{"compound": "alpha-PbO2-type polymorph of TiO2 with 1 magnesium and 1 tungsten co-substituted for titanium in every 16 formula units", "system": "relaxed to zero stress, lowest-energy configuration sampled, SG P1", "method": "r2SCAN+rVV10", "remark": "not checked against measurements; the α-PbO2-type cell's phonons weren't tested", "average distance from Mg to its bonded neighbors [Å]": 2.049, "Mg-site ECoN": 5.9, "average distance from Ti to its bonded neighbors [Å]": 1.937, "Ti-site ECoN": 5.4, "average distance from W to its bonded neighbors [Å]": 1.890, "W-site ECoN": 5.4}